First-principles data

HSE06 on r2SCAN geometries run on amorphous InGaZnO4 cooled from the melt at 270 K/ps, O atom (bonded to 1 In, 1 Ga and 1 Zn at 1.88 to 2.11 Å), pristine, quenched model 7 (remark: such values missed their lab check; a learned potential made the glass) finished: quadrupole coupling C_Q of ¹⁷O = 5.95 MHz